Computed values

formula  symmetry  case  theory  remark  ionization energy [eV]  measured
trigonal InGaAlAs$_3$  P3m1  (11$\bar{2}$0) surface plane, 10.3 Å film  LDA  -  5.2  -
rhombohedral GeCrTe$_3$  R$\bar{3}$  atomically thin sheet, 1 layer  LDA  -  5.0  -
GaAl2As3  P3m1  (11-20) surface, 10.1 Å film  GGA-PBE  -  5.1  -
CaH$_4$CdO$_4$  -  atomically thin sheet  GGA-PBE  -  4.6  -
orthorhombic Sn$_2$F$_3$I  Cmcm  (110) surface plane, 8.1 Å film  r²SCAN  -  5.7  -
trigonal Ga$_3$PAsSb  P3m1  (11$\bar{2}$0) surface plane, 6.1 Å film  BLYP  -  4.6  -
ScSbSe2Te  R3m  sheet, 2 layers  optB88-vdW  doubtful  6.5  -
In2AlGa3Se4S2  -  sheet  PBE+D3(BJ)  doubtful  5.7  -
trigonal Pb$_2$SnSe$_3$  P$\bar{3}$m1  (11$\bar{2}$0) surface plane, 4.3 Å film  GGA-PBEsol  -  4.6  -
SnGeSSe  -  sheet  GGA-PBEsol  doubtful  4.5  -
trigonal InGaN$_2$  P3m1  (11$\bar{2}$0) surface plane, 5.0 Å film  PBE+D4  -  5.2  -
tetragonal ZrO$_2$  -  (100) surface plane, 7.2 Å film  GGA-PBEsol  -  5.9  -
rhombohedral GaAlSb$_2$  R3m  (11$\bar{2}$0) surface plane, 4.4 Å film  HSE06@PBE  -  5.3  -
NaC  I41/acd  (110) surface, 7.1 Å film  LAK  -  5.2  -
wurtzite ZnSe  P6$_3$mc  (10$\bar{1}$0) surface plane, 6.9 Å film  HSE06@PBE  -  6.3  ZnSe (phase not stated): ionisation energy = 6.82 eV (photothreshold)
trigonal PtSeTe  P3m1  (11$\bar{2}$0) surface plane, 3.9 Å film  r²SCAN  -  4.9  -
monoclinic Mg$_2$ZnO$_3$  C2/m  (001) surface plane, 5.7 Å film  GGA-PBEsol  -  5.8  -
Hf$_3$S$_4$Se$_2$  -  atomically thin sheet  GGA-PBEsol  -  5.8  -
α-PbO2-type GeO$_2$  Pbcn  (100) surface plane, 8.6 Å film  GGA-PBE  -  8.4  -
rhombohedral HfSiC$_2$  R3m  (11$\bar{2}$0) surface plane, 5.0 Å film  LDA  -  4.0  -
Sn3Ge5S3Se5  Pm  sheet, 1 layer  rev-vdW-DF2  doubtful  4.9  -
rock salt LiCl  -  (110) surface plane, 3.6 Å film  GGA-PBEsol  -  7.0  -
tetragonal CuAlTe$_2$  I$\bar{4}$2d  (110) surface plane, 8.6 Å film  PBEsol+D3  -  5.0  -
trigonal Ge$_2$Sn  P$\bar{3}$m1  (11$\bar{2}$0) surface plane, 6.4 Å film, hydrogen-capped  r²SCAN  -  4.8  -
orthorhombic LaScAl$_2$O$_6$  Imm2  (100) surface plane, 10.7 Å film  LDA  doubtful: the cells may differ in a second way, such as a distortion that only some of them made, so their differences needn't come from the stated change  5.9  -
YAlO$_3$  -  thin (11$\bar{2}$0)-oriented layer, about 8 Å thick (on the ordered crystal's own axes), with S for the outermost O  HSE06@PBE  -  8.2  -
Ga4Te2SeS  -  sheet  GGA-PBE  doubtful  5.5  -
trigonal ScAlN$_2$  P3m1  (11$\bar{2}$0) surface plane, 10.0 Å film  r²SCAN  -  4.4  -
orthorhombic MgSn$_3$O$_4$  Pmm2  atomically thin sheet, 1 layer  PBE+D3(BJ)  doubtful  5.3  -
trigonal Sc$_2$Ge$_2$S$_5$  P$\bar{3}$m1  atomically thin sheet, 2 layers  LDA  -  6.3  -
monoclinic InGaAl2N4(010) surface  Cm  6.5 Å thick  PBE0@PBE  -  6.8  -
K2S  Fm-3m  (111) surface, 8.5 Å film  GGA-PBEsol  -  3.3  -